Simulation summary

Formula; Space group; Case; Method; Remark; Nearest-neighbor Mn-O distance (charge state +3) [Å]; Mn off-site displacement, q = +3 [Å]; Nearest-neighbor Mn-O distance (charge state +1) [Å]; Mn off-site displacement, q = +1 [Å]; Nearest-neighbor Mn-O distance (charge state 0) [Å]; Mn off-site displacement, q = 0 [Å]
HZO; P1̄; Mn-for-Zr substitution, chemically ordered alloy; HSE; this charge state isn't settled; 1.66; 0.61; 1.84; 0.39; 1.84; 0.29